Simulation summary

| Formula | Space group | System | Method | Remark | Result |
|---|---|---|---|---|---|
| Li₅Ni₄GaTi₂O₁₂ | C2 | - | harmonic phonons (r2SCAN, with PBEsol+U's Born charges) | - | lowest zone-center optical phonon frequency from r2SCAN (imaginary modes shown as negative) 118 1/cm; highest zone-centre mode frequency from r²SCAN, neglecting LO–TO splitting 712 1/cm; r2SCAN minimum phonon frequency ω_min over cell-doubling modes (< 0 if imaginary) 68 1/cm; max. imag. phonon freq. (r2SCAN, listed as negative, 0 if none) 0 1/cm; highest lattice vibrational frequency from the r2SCAN meta-GGA 713 1/cm; mode-averaged phonon frequency ω_avg from the r2SCAN meta-GGA 364 1/cm |
| TlSe-type InGaTe2 | I4/mcm | - | HSE06 hybrid DFT | - | computed bandgap 0.22 eV |
| CsGaP₂ | P2₁ | temperature: 900, bands: hse06, carriers: electrons, doping: 19 | strained cells' levels (r2SCAN, without spin-orbit coupling) | - | electron deformation potential 1.0 eV |
| TlAgS2 | I-42d | temperature: 300 | Boltzmann equation in PET-MAD, on a structure that the potential relaxed and DFT didn't | - | Tr(κL)/3 at room temperature (BTE, ML interatomic potential) 1.28 W/m·K; lattice contribution to the thermal conductivity at room temperature, maximum over all directions (Boltzmann transport, machine-learnt potential) 1.44 W/m·K; smallest principal value of the MLIP-based BTE lattice thermal conductivity tensor at room temperature 1.21 W/m·K; κph anisotropy ratio (max/min, 300 K, MLFF + BTE) 1.19; isotopically pure mean κL at room temperature (MLIP, BTE) 1.29 W/m·K; average fractional linewidth Γ/ω at room temperature from the phonon BTE with an ML potential 3.60 % |
| Sc3SiN2 | P63/mmc | - | r2SCAN meta-GGA | - | volumetric mass density 3.83 g/cm3; signed distance to the hull of all other phases (positive above) 98 meV/atom; cohesive energy (E_coh) 6.03 eV/atom; DOS(EF) 0.18 per eV per atom |
| Pb₄Cu₂O₅ | C2/c | temperature: 300 | Boltzmann equation in PET-MAD, on a structure that the potential relaxed and DFT didn't | - | Tr(κL)/3 at room temperature (BTE, ML interatomic potential) 2.64 W/m·K; lattice contribution to the thermal conductivity at room temperature, maximum over all directions (Boltzmann transport, machine-learnt potential) 3.71 W/m·K; smallest principal value of the MLIP-based BTE lattice thermal conductivity tensor at room temperature 1.36 W/m·K; κph anisotropy ratio (max/min, 300 K, MLFF + BTE) 2.72; isotopically pure mean κL at room temperature (MLIP, BTE) 2.65 W/m·K; average fractional linewidth Γ/ω at room temperature from the phonon BTE with an ML potential 3.02 % |
| Ba₄Mn₂O₇ | Cmce | - | r2SCAN meta-GGA | - | volumetric mass density 6.08 g/cm3; signed distance to the hull of all other phases (positive above) -33 meV/atom; cohesive energy (E_coh) 5.33 eV/atom |
| Tl₄In₈Sn₃Te₁₉ | C2 | - | r2SCAN+rVV10 | - | magnetic moment 0.00 μB per atom |
| Ag₂Au | Immm | - | r2SCAN meta-GGA | - | rms electron velocity at the Fermi level 13.59 10⁵ m/s; a-axis plasma frequency 8.30 eV; b-axis plasma frequency 7.98 eV; ωp,c 8.40 eV |
| dimorphite (tetraarsenic trisulfide) | - | - | r2SCAN+rVV10 | - | computed bandgap 2.22 eV |
| CrB2 | P63/mmc | - | r2SCAN meta-GGA | the magnetic order is undecided | magnetic moment 0.00 μB per atom |
| SrMg(TeO₃)₂ | Pnma | - | DD-RSH-CAM with spin-orbit coupling | - | computed minimum direct energy gap less the fundamental gap with the dielectric-dependent range-separated hybrid DD-RSH-CAM 0.00 eV |